First-principles data

formula	space group	theory	result
NiIr2Zn	C2/m, monoclinic	r2SCAN meta-GGA	EFG Vzz (Ir) 6.01 ×10²¹ V/m²; quadrupole asymmetry parameter for iridium 0.02
Ca3C3Cl2	Cmcm, orthorhombic	r²SCAN shifted to the HSE06 gap	direct-transition absorption onset at α = 10 × 10⁴ cm⁻¹ 2.93 eV